Calculated properties

At the r2SCAN+rVV10 level, a shorted capacitor of polar (Pca21) Hf0.5Zr0.5O2 (111) between Ru(0001) electrodes (6 cation planes thick, ordered alloy, hcp Ru strained to fit the film, abrupt single-domain model, polarization counted from cubic fluorite, with In in place of all the outermost cations and 1/2 O removed for each outermost cation at its top interface, polarized toward the top interface) (remark: not checked against measurements) shows a Pz(mid-film structure) − Pz(cubic fluorite) at zero field of 43.4 μC/cm2, an electric flux density D at mid-thickness of the film of 46.6 μC/cm2, an out-of-plane strain at the film centre with respect to bulk constrained to the same in-plane lattice of -0.1 % and an average out-of-plane polar cation–anion displacement in the bulk of 0.17 Å.
At the ωB97M-V/C-PCM//B3LYP-D4 level, aqueous-phase Si–N bond breaking by HF in silicon nitride modeled by the Si(NH2)2(OH)-NHSiH3 cluster (microsolvated with 1 extra H2O, 1 mol·L⁻¹ etchant, associative (via adduct)) (remark: this method missed its lab check; the change with temperature is unreliable; probably overstates the barrier, as another protonated group would leave first; ωB97M-V's Si-N barriers are far below those from measured etch rates) shows a log10 of the reaction rate per bond in 1/s from the Eyring equation at 80 °C with 1 M etchant of 1.1.
At the LAK on r2SCAN geometries level, a Ga atom (bonded to 4 O; 3.75 Å from the defect) at an O vacancy holding one H (charge +1; as H on metal; the missing O was bonded to 2 Ga and 1 Zn; nearest metals Ga at 1.7 Å, Zn at 2.1 Å, Ga at 2.4 Å, Zn at 3.5 Å and Zn at 3.6 Å) in a-InGaZnO (In:Ga:Zn = 1:1:2) (remark: such values missed their lab check; a learned potential made the glass) shows a C_Q(⁷¹Ga) of -9.4 MHz.
At the ωB97M-V//ωB97X-D3(BJ) level, the gas-phase reaction Hf(CH3O)(MeCp)2(CH3) + cyclo[OSiH2OSiH2OSiH2] → Hf(OSiH2OSiH2OSiH2(cyclo[C(CH3)CHCHCHCH]))(CH3O)(MeCp)(CH3) (second reactant: a molecular model of a siloxane ring of three Si; surface modeled: silica) (remark: not checked against measurements; a far lower saddle may exist) shows a singlet TS enthalpy relative to isolated reactants (T = 298 K) of 156.3 kJ/mol.
According to DD-r2SCAN, the O interstitial adjacent to the O interstitial in β-silicon nitride (#176) (spin-polarized, total moment 1 μB at charge state -1 and 0 μB at charge state -2) (remark: such values missed their lab check) has a reorganization energy in charge state -1, from the optimized geometry of charge state -2 of 1.68 eV, a Huang–Rhys S of the final charge state -1 after a vertical transition at the geometry of charge state -2 of 39, an effective phonon frequency ħΩ for charge state -1 in the -1/-2 configuration coordinate diagram of 39 meV, a reorganization energy in charge state -2, from the optimized geometry of charge state -1 of 1.57 eV, a Huang–Rhys S of the final charge state -2 after a vertical transition at the geometry of charge state -1 of 34 and an effective phonon frequency ħΩ for charge state -2 in the -1/-2 configuration coordinate diagram of 42 meV.
At the harmonic transition-state theory on optB88-vdW//rev-vdW-DF2 level, the decomposition of surface-bound HCOO to surface-bound HCO and oxygen adatom on Pt(111) (remark: the same calculation in rev-vdW-DF2 missed its lab check on barriers) shows a log10 of the rate constant of the forward reaction in s⁻¹ at 200 °C of -3.7, a log10 of the rate constant of the forward reaction in s⁻¹ at 300 °C of -0.9, a log10 of the rate constant of the forward reaction in s⁻¹ at 400 °C of 1.2 and a log10 kb (s⁻¹ per site, unit coverages) at 300 °C of 4.3.
At the transition-state theory with Eckart tunneling on ωB97M-V//ωB97X-D3(BJ) level, the gas-phase formation of SiH2F2 and HF from SiHF3 and H2 by protonolysis (remark: this method missed its lab check on rates) shows a log10 of the per-collision reaction probability at 100 °C in the high-pressure limit of -38.2, a log10 of the per-collision reaction probability at 200 °C in the high-pressure limit of -30.8, a log10 of the per-collision reaction probability at 300 °C in the high-pressure limit of -25.9 and a log10 of the per-collision reaction probability at 400 °C in the high-pressure limit of -22.4.
At the RPBE on r2SCAN geometries level, dissolved Ti in tetragonal Al3Ru2 (#139) (Δμi ≤ 0 and vacancy E_f ≥ 0 as the only bounds on the rich limits, no limits from other compounds) (remark: the same calculation in r2SCAN missed its lab check; this route is in doubt) shows an equilibrium activation energy Q for diffusion via Ru vacancies in the Ru-rich limit, measured from its lowest-energy site of 7.63 eV, an equilibrium activation energy for diffusion by the Al vacancy mechanism, relative to its most stable site (Ru-rich limit) of 2.63 eV, an equilibrium activation energy for diffusion by the Ru vacancy mechanism, relative to its most stable site (Al-rich limit) of 3.49 eV and an equilibrium activation energy Q for diffusion via Al vacancies in the Al-rich limit, measured from its lowest-energy site of 4.09 eV.
According to HSE06 ΔSCF on r2SCAN geometries, a Ga atom (neighbours O at 1.81, 1.82 and 1.85 Å; H at 1.65 Å; nearest metal Zn at 3.07 Å; 1.65 Å from the defect) at an O vacancy holding one H (charge +1; as H on metal; the missing O was bonded to 1 In, 1 Ga and 1 Zn; nearest metals Ga at 1.7 Å, Zn at 1.8 Å, In at 2.3 Å, Zn at 3.4 Å and In at 3.5 Å) in amorphous In-Ga-Zn oxide (In:Ga:Zn = 5:1:3) (remark: not checked against measurements; a learned potential made the glass; without the cell's charged background, about 0.2 eV higher per unit of positive charge) has an EB(Ga 2p) − ⟨EB(Ga 2p, defect-free film)⟩ of 0.27 eV.
According to binary-encounter-Bethe (BEB) theory on Hartree-Fock orbitals with an ωB97M-V threshold, gaseous Se(NH2)(OtBu) (name: amido(tert-butoxo)selenium) (remark: not checked against measurements) has a total ionisation cross section σ_ion for 70 eV electrons of 18.0 Å², a total ionisation cross section σ_ion for 100 eV electrons of 17.6 Å², a total ionisation cross section σ_ion for 200 eV electrons of 14.1 Å², a total ionisation cross section σ_ion for 500 eV electrons of 8.28 Å² and a total ionisation cross section σ_ion for 1000 eV electrons of 5.03 Å².
According to rev-vdW-DF2, the band of the antisymmetric Hf-O stretch of O bonded to three Hf and Ru (one mode per cell) at the reacting site after the step O-H* + Ru(EtCp)(dmpd) → O-Ru(EtCp)* + Hdmpd (dmpd = 2,4-dimethylpentadienyl) on hydroxylated (-111) face of monoclinic-phase HfO2 with singly coordinated OH at 2.3 nm⁻² and bridging OH at 2.3 nm⁻² (1.3 nm² per periodic cell) (remark: the product may have lower forms) has an average length of the bonds undergoing the stretching vibration of 2.134 Å.
At the r2SCAN meta-GGA level, a Zn atom (bonded to 4 O; 2.94 Å from the defect) at an O vacancy (charge +2; the missing O was bonded to 2 In and 2 Zn; nearest metals Zn at 2.4 Å, In at 2.5 Å, Zn at 2.7 Å, In at 2.8 Å and Zn at 2.9 Å) in a-In-Zn-O (cation ratio In:Zn = 1:1) (remark: not checked against measurements; a learned potential made the glass; without the cell's charged background, about 0.2 eV higher per unit of positive charge; with the core hole its sign may differ) shows an initial-state zinc 1s core-electron binding energy minus its mean value in the film without defects of 0.13 eV and a Zn 1s binding energy shift without final-state effects, relative to the same atom in the absence of the defect of -0.02 eV.
According to RPBE on rescaled r2SCAN geometries, a free-standing 0.71 nm thick (0001) film of hexagonal tungsten carbide (WC) (#187) (5-atomic-layer slab, W termination on both surfaces, ordered H overlayer adsorbed on the upper one at a coverage of 6.8 atoms/nm²) has a N(EF) per atom of the conductor of 0.461 states/(eV atom).
At the LAK on r2SCAN geometries level, a Zn atom (bonded to 4 O; 3.79 Å from the defect) at an O vacancy (charge 0; the missing O was bonded to 1 Ga and 2 Zn; nearest metals Ga at 1.5 Å, Zn at 1.5 Å, Zn at 1.8 Å, Ga at 3.1 Å and Zn at 3.2 Å) in amorphous Ga-Zn oxide (Ga:Zn = 1:5) (remark: such values missed their lab check; a learned potential made the glass) shows an electric quadrupole interaction constant C_Q(⁶⁷Zn) of 22.8 MHz.
According to rev-vdW-DF2 on r2SCAN+rVV10 geometries, the reaction Si-O + HBr → Si-Br + H-O of one molecule with one Si-O bond in amorphous SiOCN with 11 at.% H (Si40O40N18C10H14 model) (site selected as typical, Si–O distance 1.64 Å, first shell of 2 O and 2 C for the attacked Si and 2 Si for the leaving O, Si–O–Si = 120°) (remark: not checked against measurements; the glass is a bond-switching model) has an energy of the unreacted molecule adjacent to the bond vs. the isolated molecule and guest-free glass of 1.01 eV.
At the rev-vdW-DF2 level, the band of the Ga-O stretch of OH bonded to Ga (2 modes per cell) at the reacting site after the step O-GaMe2* + H2O → O-GaMe(OH)* + CH4 (earlier: GaMe3 binds at O-H and loses Me as CH4) on amorphous InGaZnO4 with 6.9 OH per nm² (1.2 nm² cell) (remark: one small patch, and a learned potential made the glass; the product may have lower forms) shows an average length of the bonds undergoing the stretching vibration of 1.834 Å.
According to HSE06 hybrid DFT, F on O's site next to Ge on La's site in hexagonal La2O3 (P-3m1) (charge +1, spin 1/2, on the O site with 6 La at a mean 2.73 Å, about Cs symmetry, nucleus: O with 1 Ge at 1.93 Å and 3 La at 2.50 to 2.58 Å, 1.93 Å from the atom with the most spin) (remark: this charge is never the stable one) has a l = 1 component of the spin population in the atom's PAW sphere of 0.102 electrons.
At the r2SCAN meta-GGA level, N trapped at a vacancy in Re (P63/mmc) (remark: not checked against measurements) shows a log10 of the vacancy-to-host-atom ratio at which half of the nitrogen is trapped at 100 °C of -14.0, a log10 of the vacancy-to-host-atom ratio at which half of the nitrogen is trapped at 400 °C of -8.1 and a log10 of the vacancy-to-host-atom ratio at which half of the nitrogen is trapped at 800 °C of -5.4.
At the r2SCAN ΔSCF level, a Zn atom (neighbours O at 1.91, 2.00 and 2.12 Å; H at 1.58 Å; nearest metal Zn at 2.92 Å; 1.58 Å from the defect) at an O vacancy with one H 2.2 Å away (charge -1; as H on metal; the missing O was bonded to 1 Ga and 3 Zn; the metals nearest to the vacant site are Zn at 1.5 Å, Zn at 1.9 Å, Zn at 2.1 Å, Ga at 2.3 Å and Ga at 3.4 Å) in amorphous Ga-Zn oxide (Ga:Zn = 1:1) (remark: not checked against measurements; a learned potential made the glass; the structure isn't a minimum in HSE06; metals trap two of the electrons; without the cell's charged background, about 0.2 eV higher per unit of positive charge) shows an EB(Zn 2p) − ⟨EB(Zn 2p, defect-free film)⟩ of -0.16 eV.
At the PBEsol on r2SCAN geometries level, interstitial Nb in ZrSi2 (Cmcm) (remark: not checked against measurements) shows a Nb defect formation energy (reference: elemental bulk Nb) of 2.74 eV.
According to DD-PBE0 on HSE06 geometries, a Si-for-Al substitution adjacent to an Y-for-Al substitution in alpha-alumina (#167) (charge 0, spin 1/2, about C3 symmetry, nucleus: Al with 6 O at 1.77 to 2.11 Å, 2.91 Å from the atom with the most spin, mean of 3 alike) (remark: this charge is never the stable one; the isotropic part lacks core polarization) has a ²⁷Al isotropic hyperfine coupling constant of -3.99 MHz and a ²⁷Al anisotropic hyperfine constant b (A∥ = a + 2b) of 0.57 MHz.
According to B3LYP-D4/C-PCM with 12 explicit outer waters, [AsO(C2H3O2)2(OH)2]− in water (trigonal bipyramidal, singlet, ligand bound by 2 carboxyl O; ligand, in any protonation state: acetate) has a mean arsenic–carboxyl oxygen bond length of 1.958 Å, an average As=O bond length of 1.666 Å, a mean arsenic–oxygen distance for coordinated OH⁻ of 1.746 Å, a count of donated hydrogen bonds to outer-sphere water of 0.00 and a hydrogen-bond number NHB (donor: outer waters, acceptor: solute) of 6.
At the optB88-vdW on rev-vdW-DF2 geometries level, an ordered monolayer of the amine C10H6F17N (R-NH2 → RNH2*, R = 1H,1H,2H,2H-perfluorodecyl) on bare β-Ga2O3(010) (2.91 molecules per nm², 2 per cell) (remark: this kind of calculation missed its lab check; such changes were mostly too negative) shows a Φ_coated − Φ_uncoated (step in E_vac at zero band bending) of -1.35 eV.
According to rev-vdW-DF2, the band of the umbrella of CH3 bonded to Ir (one mode per cell) at the reacting site before the step Me* → CH2* + H* (earlier: Me is adsorbed alone) on clean Ir(111) (1.0 nm² per periodic cell) (remark: such values missed their lab check in r2SCAN+rVV10) has a harm. freq. of 1169 cm^-1.